With DD-r2SCAN, we obtain for a defect pair of H at an interstitial site and N at an interstitial site (Hᵢ–Nᵢ) in monoclinic HfO₂ (net spin 1 μB at charge +1 and 0 μB at charge 0, in a metastable form at charge +1) (remark: one charge is never the lowest (negative U)) an offset ΔQ of the potential energy curve minima for charge states +1 and 0 of 4.41 amu^½ Å and a max. atomic displacement, +1/0 of 0.48 Å.

With RPBE on rescaled r2SCAN geometries, we obtain for an unsupported nanowire of diameter 0.49 nm with its axis along [0001], made of Ru (P6₃/mmc) (6 atoms per repeat) a highest atom-resolved magnetic moment of 0.31 μ_B and a net magnetic moment per 6-atom cell (sum of atomic moments) of 1.86 μ_B.

Calculations on an isolated pair of neutral Co and Xe atoms (lowest electronic state found, classical scattering by the repulsive part of the potential, Co striking Xe at rest, by laboratory energy) with scalar-relativistic r2SCAN (remark: not checked against measurements) yield a −(1/N)(dE/dx)_n at E = 145 eV of 272 eV Å², a −(1/N)(dE/dx)_n at E = 435 eV of 517 eV Å², a −(1/N)(dE/dx)_n at E = 1449 eV of 951 eV Å² and a −(1/N)(dE/dx)_n at E = 4347 eV of 1510 eV Å².

With ωB97M-V//ωB97X-D3(BJ), we obtain for the gas-phase dissociation BCl2(OPh)⁻ → BCl(OPh)⁻ + Cl (remark: not checked against measurements) a dissociation energy (T = 0 K) of 3.99 eV.

With LAK on r2SCAN geometries, we obtain for an O atom (bonded to 1 In, 1 Ga and 1 Zn; 2.14 Å from the defect) at interstitial H (charge +1; as a hydroxyl; nearest metals Ga at 2.4 Å, Zn at 2.5 Å, Ga at 2.7 Å, Ga at 3.4 Å and Zn at 3.5 Å) in amorphous InGaZnO4 of low density (5.24 g/cm³) (remark: such values missed their lab check; a learned potential made the glass) a ¹⁷O quadrupolar coupling constant C_Q of 4.01 MHz.

With transition-state theory on r2SCAN+rVV10, we obtain for butanal adsorbed on amorphous TiO₂ with 4.1 OH/nm² (1.46 nm² cell) (remark: not checked against measurements; one patch of a glass that a learned potential made) a kB T² d ln k_des/dT for molecular desorption at 250 °C of 1.10 eV, a log10 of the frequency factor for molecular desorption in s⁻¹ at 250 °C of 17.7, a decadic logarithm of the molecular desorption rate constant in s⁻¹ at 150 °C of 4.6, a decadic logarithm of the molecular desorption rate constant in s⁻¹ at 250 °C of 7.1, a decadic logarithm of the molecular desorption rate constant in s⁻¹ at 350 °C of 8.8 and a decadic logarithm of the molecular desorption rate constant in s⁻¹ at 450 °C of 10.0.

With optB88-vdW//rev-vdW-DF2, we obtain for HN(CH₃)₂_ad → CH₃NHCH₂_ad + H_ad on RhSi(011) (MnP-type, Si-terminated, axes b < a < c) (remark: the same calculation in rev-vdW-DF2 missed its lab check) a transition-state energy relative to the adsorbed reactant of 1.53 eV and a saddle-point energy with respect to the gaseous reactant of -0.09 eV.

With r2SCAN+rVV10, we obtain for acetic acid adsorbed on a free monolayer of h-BN (coverage 0.74 per nm², intact) (remark: not checked against measurements) a ΔE_ads (negative means binding) of -0.32 eV.

With RPBE, we obtain for normal In-O bond near the interface of a-Al₂O₃ on a-InGaZnO₄ (2.0 Å into the amorphous InGaZnO4 from interface 1, total charge 0, reaction: In-O + NH3 → In-NH2 + H-O) (remark: one path at one site in one model; the bonds that change differ from those named; an end point may not be fully relaxed; more than one step, with one saddle converged; not checked against measurements) an energy barrier from the initial state to the transition state of 0.96 eV.

Calculations on the gas-phase dissociative ionization e⁻ + Hf(NMe2)2(NEtMe) → Hf(NMe2)2⁺ + NEtMe + 2 e⁻ with r2SCAN-D4//ωB97X-D3(BJ) (remark: not checked against measurements) yield a 0 K thermochemical threshold energy of 9.33 eV.

Calculations on a free pair of neutral beryllium and platinum atoms (lowest electronic state found, head-on collision, by centre-of-mass energy) with scalar-relativistic MP2 (remark: not checked against measurements; lacks spin-orbit coupling, which matters here) yield an internuclear separation at closest approach for E = 1 eV of 1.383 Å, an internuclear separation at closest approach for E = 3 eV of 1.328 Å, an internuclear separation at closest approach for E = 10 eV of 1.202 Å, an internuclear separation at closest approach for E = 30 eV of 1.027 Å and an internuclear separation at closest approach for E = 100 eV of 0.797 Å.

Calculations on the gas-phase dissociative electron attachment e⁻ + Ti(SH)3 → Ti(SH)2⁻ + SH with r2SCAN-D4//ωB97X-D3(BJ) (remark: not checked against measurements; a ground state's spin is unsure) yield a 0 K thermochemical threshold energy of 2.35 eV.

With RPBE//r2SCAN+rVV10, we obtain for the reaction SiHCl3(g) → SiHCl2* + Cl* (dissociative adsorption; SiHCl2 goes to the Ge atom and Cl to the Si atom) at the two atoms of one dimer (bare Si and bare Ge) on H-terminated Si₀.₅Ge₀.₅(001)-(2×1) apart from the reaction site, pseudomorphically strained to Si (−2.0%) (2.36 nm² cell) (remark: r2SCAN+rVV10 missed its lab check on barriers; a barrierless path may exist; one random arrangement of the alloy) an activation energy from the adsorbed state of 0.22 eV, a transition-state energy relative to the separated reactants of 0.59 eV, a reverse activation energy of 1.74 eV and an overall reaction barrier, maximum energy rise from any state to a subsequent state of 0.59 eV.

With RPBE//rev-vdW-DF2, we obtain for the reaction cyclo[CH2CH2CHCHCH]* → CpH* + H* on Co(0001) a transition-state energy relative to the adsorbed reactant of 0.41 eV.

Calculations on C (P63/mmc) (graphitic structure, in tension along [0001], other stresses relaxed) with rev-vdW-DF2 (remark: not checked against measurements) yield an engineering strain at the peak of the tensile stress–strain curve of 15 %.

With DFT (r2SCAN), we obtain for an O atom (bonded to 3 In and 1 Zn; 3.29 Å from the defect) at interstitial H (charge +1; as a hydroxyl; nearest metals Zn at 2.5 Å, In at 2.5 Å, Zn at 2.7 Å, In at 2.8 Å and Ga at 3.5 Å) in amorphous 3:1:2 indium-gallium-zinc oxide (remark: not checked against measurements; a learned potential made the glass; includes a lasting rearrangement of the glass; without the cell's charged background, about 0.2 eV higher per unit of positive charge; with the core hole its sign may differ) an O 1s binding energy shift in the initial-state approximation, relative to the O mean in the pristine film of 0.48 eV and an initial-state O 1s core-level binding energy shift relative to the same atom in the defect-free structure of 0.29 eV.